Computed values

| compound | symmetry | case | theory | remark | result |
|---|---|---|---|---|---|
| In3GaAsPSb2 | Cm | - | DFT-r2SCAN | - | E_form -0.3 eV per atom |
| ScAgSe2 | P-3m1 | at 3 GPa | DFT-PBEsol | - | volume change -3.574 % |
| Cd3S3Se2Zn2 | #160 | - | DFT-PBEsol | doubtful | relative permittivity ε_r (electronic contribution, averaged over directions) 6.863; orientationally averaged refractive index in the long-wavelength limit 2.620 |
| H6Li2O6Pt | #147 | biaxially strained by -1.5% in the (0001) plane | rVV10 | without LO-TO splitting | highest-frequency Γ mode without LO–TO splitting 3405 cm⁻¹ |
| Ti-Ru-Al compound Ti2Ru3Al | #123 | +3.6% biaxial (001) strain at constant perpendicular cell length | DFT-r2SCAN | - | strain energy 56.49 meV atom⁻¹; mean biaxial stress (tension positive) 16.51 GPa |
| BeHgZnS3 (beryllium mercury zinc sulfide) | #44 | +1.5% biaxial (100) strain at constant perpendicular cell length | DFT-r2SCAN | - | strain energy 4.921 meV atom⁻¹; mean biaxial stress (tension positive) 2.602 GPa |
| CNbSiTi | #187 | - | PET-OMat-S (machine-learned potential) | - | shear modulus (VRH average) 111.1 GPa; VRH-averaged elastic modulus E 276.8 GPa; second-order elastic constant C11 288.6 GPa; second-order elastic constant C12 104.8 GPa; second-order elastic constant C13 128.1 GPa; second-order elastic constant C33 339.8 GPa |
| Ca4ZnHg3As4 | P1 | - | DFT-r2SCAN | - | mass density 6.246 g/cm3; nearest-neighbor distance averaged over all atoms 2.741 angstrom; cell length a 5.576 angstrom; lattice constant b 8.069 angstrom; cell length c 8.119 angstrom; mean bond length at the Zn site for 4-fold coordination 2.598 angstrom |